Calculated properties

HSE06 hybrid DFT predicts that O on C's site next to interstitial F in 4H-SiC (space group P63mc) (remark: shallow levels aren't counted) has a maximum stable defect charge q of 1 e and a lowest stable net charge of 0 e.
r2SCAN meta-GGA gives the (100) surface plane of tetragonal Mo4CrSi3 (space group I4/mcm) (top layer Mo, then Si) a mean in-plane tensile surface stress of 2.7 N/m.
r2SCAN with HSE06 band edges predicts that O on N's site in wurtsalt ZnZrN2 (space group P3m1) (site 1a at 0 0 0.63, in equilibrium with the phases into which the crystal would decompose) (remark: further charges may be stable) has an energy of formation for net charge +1 with the electron chemical potential at the VBM of -1.24 eV.
r2SCAN meta-GGA predicts that the (0001) surface plane of rhombohedral BaTa2O3(PO4)2 (space group R-3m) (top layer half a plane of Ba, then O) has a surface energy of 0.60 J m⁻².
r2SCAN with HSE06 band edges gives a Hf-site vacancy in cubic Hf3GeO8 (space group P-43m) (under the most favorable growth conditions for the defect) an E_form (EF at midgap) of 1.89 eV.
HSE06 hybrid DFT predicts that As on Si's site next to Sb on Si's site in diamond cubic Si (space group Fd-3m) has a net spin moment at charge +2 of 0 μ_B, a net spin moment at charge +1 of 1 μ_B and a net spin moment at charge 0 of 0 μ_B.
r2SCAN with HSE06 band edges predicts that a N antisite on the O site in hexagonal NaPO3NH3 (space group P63) has a (+/0) donor level above the valence band of 1.39 eV, a (+/0) donor level below the conduction band of 5.68 eV, a (0/-) acceptor level above the valence band of 2.29 eV and a (0/-) acceptor level below the conduction band of 4.77 eV.
r2SCAN+rVV10 with HSE06 band edges gives Sb on Sn's site in Cd2Sn2AsP3 (space group C2) a (+/0) donor level above the valence band of 0.96 eV and a (+/0) donor level below the conduction band of 0.01 eV.
r2SCAN with HSE06 band edges gives an O-site vacancy in orthorhombic Na3AgO2 (space group Ibam) (remark: further charges may be stable) a ZPL energy for electron capture by the +1 charge state of 1.43 eV, a reorganization energy for electron capture by the q = +1 defect of 0.40 eV, a ⟨ħω⟩ (e⁻ capture, initial q = +1) of 39 meV, a lower bound on the Huang–Rhys factor S for electron capture in charge state +1 of 10.2, a classical energy barrier to non-radiative electron capture by the defect in charge state +1 of 0.68 eV and a free-to-bound emission peak (radiative electron capture, initial q = +1) of 1.04 eV.
r2SCAN+rVV10 gives PaSeBr (space group Pmmn) an enthalpy of formation of -1.51 eV/atom.
r2SCAN meta-GGA gives the (101) surface plane of tetragonal Ce3Ga4Cl (space group I4/mcm) (top layer Cl, then Ga and, on the other side, top layer Ga, then CeGa) an avg. surface energy γs of 1.08 J m⁻² and a mean tensile surface stress averaged over in-plane directions of 0.9 N/m.
PBE0 gives a N–Be defect pair (N_O–Be_Ga) in monoclinic Ga2O3 (remark: Be_Ga–N_O(+1) is lower with its parts further apart) a (+/-) transition level above the valence band of 2.47 eV.
r2SCAN meta-GGA gives the (110) surface plane of orthorhombic ErRh3Si2 (space group Imma) (top layer half a plane of Rh, then Si) a WF of 4.51 eV.
r2SCAN with HSE06 band edges predicts that Co on Sc's site in CaSc2O4 (space group Fd-3m) (remark: further charges may be stable) has a (-/2-) double acceptor level above the valence band of 4.79 eV and a (-/2-) double acceptor level below the conduction band of 0.78 eV.
r2SCAN with HSE06 band edges gives interstitial O in delafossite CuScO2 (space group R-3m) (under the most favorable growth conditions for the defect) an energy of formation for net charge +1 with the electron chemical potential at the VBM of 0.46 eV, an energy of formation for net charge 0 with the electron chemical potential at the VBM of 1.11 eV, an energy of formation for net charge -1 with the electron chemical potential at the VBM of 2.87 eV and an energy of formation for net charge -2 with the electron chemical potential at the VBM of 5.16 eV.
r2SCAN+rVV10 with HSE06 band edges predicts that N substituting for Te in tetragonal In2TeSe2 (space group I41md) (under the most favorable growth conditions for the defect) has an energy of formation for net charge 0 with the electron chemical potential at the VBM of 4.09 eV and an energy of formation for net charge -1 with the electron chemical potential at the VBM of 5.38 eV.
r2SCAN with HSE06 band edges predicts that C substituting for O in orthorhombic ZnGaON (space group Pca21) has a ZPL energy for electron capture by the +1 charge state of 1.71 eV, a reorganization energy for electron capture by the q = +1 defect of 0.41 eV, a ⟨ħω⟩ (e⁻ capture, initial q = +1) of 59 meV, a lower bound on the Huang–Rhys factor S for electron capture in charge state +1 of 7.1, a classical energy barrier to non-radiative electron capture by the defect in charge state +1 of 1.01 eV and a free-to-bound emission peak (radiative electron capture, initial q = +1) of 1.30 eV.
r2SCAN+rVV10 gives the (110) surface plane of tetragonal AgHg2AlTe4 (space group I-42m) (top layer half a plane of Hg, then Te, from the bulk band edges) a valence band maximum below the vacuum level of 5.25 eV.
HSE06 hybrid DFT predicts that B substituting for Si in orthorhombic Si2(CN2)N2 (space group Aea2) (remark: further charges may be stable) has a (+/0) donor level above the valence band of 0.06 eV, a (+/0) donor level below the conduction band of 5.73 eV, a (0/-) acceptor level above the valence band of 1.07 eV and a (0/-) acceptor level below the conduction band of 4.72 eV.
r2SCAN meta-GGA gives the (101) surface of D022 TaPd3 (space group I4/mmm) (ending in half a plane of Pd over Pd and Ta) a mean in-plane tensile surface stress of 2.9 N/m.
r2SCAN+rVV10 with HSE06 band edges gives Sn substituting for In in tetragonal In2AsP (space group P-4m2) (under the most favorable growth conditions for the defect) an E_form (EF at midgap) of -0.14 eV.
r2SCAN+rVV10 with HSE06 band edges predicts that a Cl-site vacancy in triclinic TaI2Cl3 (space group P-1) (2i position, fractional coordinates 0.27, 0.0, 0.25) (remark: further charges may be stable) has an unpaired-spin count for q = +1 of 0.00 and an unpaired-spin count for q = 0 of 1.
r2SCAN+rVV10 gives the (103) surface plane of tetragonal Ge5AsTe4 (space group I4/mmm) (top layer Ge, then Te and Ge and, on the other side, top layer Te, then Ge) an avg. surface energy γs of 0.38 J m⁻² and a mean tensile surface stress averaged over in-plane directions of 1.1 N/m.
r2SCAN+rVV10 gives the (010) surface of BaLaAlTe4 (space group P21/m) (ending in Te over BaLaAlTe2) a mean in-plane tensile surface stress of -0.2 N/m.